DFT results

| Compound | System | Theory | Remark | Result |
|---|---|---|---|---|
| cyclo-C(CH3)CH2CH2CHCH adsorption structure on Al3Sc(111) with Al/Sc surface termination | - | rev-vdW-DF2 | - | adsorbate net charge from Bader charge analysis -0.68 e; ΔΦ (after minus before adsorption) at one adsorbate per 1.16 nm² -0.64 eV; ω_max of the adsorbate (harmonic) 3012 1/cm |
| SiHI2 adsorbed on Si-terminated Mo3Si(110) | - | rev-vdW-DF2 | some starts fell apart, so it may be short-lived | adsorbate net charge from Bader charge analysis -0.29 e; ΔΦ (after minus before adsorption) at one adsorbate per 1.35 nm² -0.03 eV; ω_max of the adsorbate (harmonic) 2056 1/cm |
| CH4 adsorbed on amorphous Al2O3 with 7.2 OH per nm² | coverage 0.90 per nm², intact | r2SCAN+rVV10 | one small patch, and a learned potential made the glass; the surface is metastable, as it has a lower form | Q_Bader(adsorbate), net 0.00 e; adsorption-induced vacuum level shift 0.01 eV |
| AlMe2Cl adsorbed on chlorinated rutile TiO2(110), with 2.6 terminal Cl and 2.6 bridging Cl per nm² | coverage 0.87 per nm², intact | r2SCAN+rVV10 | at best metastable, as a reacted form is lower in r2SCAN+rVV10 | Q_Bader(adsorbate), net 0.20 e; adsorption-induced vacuum level shift 0.11 eV |
| SiCl4 on an a-Si3N4 slab with 4.3 F and 4.3 NH groups per nm² | coverage 0.86 per nm², intact | r2SCAN+rVV10 | one small patch, and a learned potential made the glass; the surface is metastable, as it has a lower form | Q_Bader(adsorbate), net 0.02 e; adsorption-induced vacuum level shift -0.08 eV |
| SiBr3 adsorbed on Si-terminated C54-TiSi2(111) | - | rev-vdW-DF2 | - | adsorbate net charge from Bader charge analysis -0.54 e; ΔΦ (after minus before adsorption) at one adsorbate per 1.36 nm² 0.61 eV; ω_max of the adsorbate (harmonic) 359 1/cm |
| Co(EtCp)2 adsorbed on α-cristobalite SiO2(101) with 4.9 single silanols per nm² | coverage 0.61 per nm², intact | r2SCAN+rVV10 | - | Q_Bader(adsorbate), net 0.04 e; adsorption-induced vacuum level shift -0.13 eV; absolute net spin population of the adsorbate from Hirshfeld analysis 0.99 μ_B |
| EtSH adsorbed on fluorinated bixbyite Y2O3(111), with 3.1 bridging F per nm² | coverage 0.52 per nm², intact | r2SCAN+rVV10 | at best metastable, as a reacted form is lower in r2SCAN+rVV10 | Q_Bader(adsorbate), net 0.02 e; adsorption-induced vacuum level shift -0.41 eV |
| CN adsorbed on Si-terminated CoSi2(111) | - | rev-vdW-DF2 | - | adsorbate net charge from Bader charge analysis -1.33 e; ΔΦ (after minus before adsorption) at one adsorbate per 1.12 nm² -0.04 eV; ω_max of the adsorbate (harmonic) 1674 1/cm |
| CH2/Ru(10-15) adsorption system | - | rev-vdW-DF2 | - | adsorbate net charge from Bader charge analysis -0.45 e; ΔΦ (after minus before adsorption) at one adsorbate per 1.35 nm² -0.12 eV; ω_max of the adsorbate (harmonic) 2957 1/cm |
| PH3 adsorbed on Si(100)-(2×1), with one NH2 and one H on each dimer, and every NH2 on the same side of the row | coverage 0.85 per nm², intact | r2SCAN+rVV10 | - | Q_Bader(adsorbate), net 0.01 e; adsorption-induced vacuum level shift -0.12 eV |
| Al(EtCp)(CH3) adsorbed on Al/Co-terminated CoAl(110) | - | rev-vdW-DF2 | - | adsorbate net charge from Bader charge analysis -0.35 e; ΔΦ (after minus before adsorption) at one adsorbate per 0.91 nm² -0.95 eV; ω_max of the adsorbate (harmonic) 3036 1/cm |